Calculated properties

When W(NtBu)2(NMe2)2 adsorbed on bare anatase TiO2(101) (associative (non-dissociative) adsorption at 0.52 nm⁻²) is calculated with r2SCAN+rVV10, the shortest bond from adsorbate N to surface Ti is 2.19 Å, the shortest bond from adsorbate W to surface O is 2.06 Å, the largest change in d(W–N) from the free to the adsorbed molecule is 0.286 Å, the largest change in d(C–N) from the free to the adsorbed molecule is 0.037 Å and the largest change in d(C–H) from the free to the adsorbed molecule is -0.012 Å.

We ran rev-vdW-DF2 on adsorbed pyridine on the bare Ti(0001) surface (associative (non-dissociative) adsorption at 0.84 nm⁻²) (remark: the program warned about an electronic state) and found that its shortest bond from adsorbate N to surface Ti is 2.09 Å.

We ran rev-vdW-DF2 on NMe3 adsorbed on bare TiN(100) (coverage 0.86 per nm², intact) and found that its shortest bond from adsorbate N to surface Ti is 2.48 Å.

We ran r2SCAN+rVV10 on NH₃ on an initially clean (100) surface of TiC (associative (non-dissociative) adsorption at 0.82 nm⁻²) and found that its shortest bond from adsorbate N to surface Ti is 2.29 Å and its largest change in d(N–H) from the free to the adsorbed molecule is 0.001 Å.